Calculated properties

gaseous trimethoxy(phenyl)silane (SiPh(OMe)3), C atom (bonded to 2 C and Si), isolated molecule | r²SCAN+rVV10 | internuclear distance of the carbon-carbon bond 1.40 Å | C–Si bond length 1.85 Å
4H-SiC (P63mc), Ga on Si's site next to interstitial C, 4H polytype, charge +1, Cs symmetry | PBEsol at r²SCAN's lattice | d(C–C) at the defect 1.263 Å
monoclinic O2Zr (P21/c), complex of C replacing O and C replacing O (C_{O}–C_{O}), q = 0, at one 4-coordinate O site and one 3-coordinate O site, point group C1 | HSE06 at r²SCAN's lattice | d(C–C) at the defect 1.368 Å
hydroxylated α-Al2O3(0001) (15.3 bridging OH/nm²), C atom (in C8H11O2Si; bonded to 2 C and Si) of the adsorbed product of the step O-H* + SiPh(OMe)3 → O-SiPh(OMe)2* + MeOH, surface coverage 0.73 nm⁻² | r²SCAN+rVV10 (remark: the product may have lower forms) | internuclear distance of the carbon-carbon bond 1.40 Å | C–Si bond length 1.87 Å | height above the topmost non-hydrogen atom of the adsorbate-free surface 2.6 Å
quartz (O2Si) (P3221), complex of C replacing Si and C replacing O (C_{Si}–C_{O}), C1-symmetric defect with net charge 0 | HSE06 at r²SCAN's lattice | d(C–C) at the defect 1.355 Å | average C–O distance over 2 O neighbors of the defect C atom closest to O 1.327 Å
monoclinic HfO2, complex of C replacing O and C replacing O (C_{O}–C_{O}), q = -2, at one 4-coordinate O site and one 3-coordinate O site, point group C1 | DFT-r2SCAN | d(C–C) at the defect 1.554 Å | total spin magnetic moment 0 μB